Calculated properties

Crystal	Symmetry	System	Functional	Remark	Work function φ [eV]	measured
SrCo2Ga2(100) surface	#139	8.3 Å thick	r²SCAN	-	3.7	-
NbPtCu(11-20) surface	#187	4.3 Å thick	r²SCAN+SOC	-	4.9	-
Mg2Si	Pnma	(010) surface, 4.2 Å film	vdW-DF2	-	3.6	-
Nb2C	P-3m1	(10-10) surface, 5.4 Å film	r²SCAN	-	3.3	-
Ag	Fm-3m	(311) surface, 15.9 Å film	GGA-PBEsol	-	4.3	Ag (Fm-3m): work function 4.64 eV
Mg4AgGa5(101) surface	#123	6.0 Å thick	BEEF-vdW	doubtful: the cells may differ in a second way, such as a distortion that only some of them made, so their differences needn't come from the stated change	4.1	-
Sc3Zn4Al2	C2/m	(110) surface, 7.7 Å film	r²SCAN+D3(BJ)-ATM	-	4.1	-
SrAg2GaSi	I4mm	(100) surface, 6.7 Å film	rev-vdW-DF2	-	4.0	-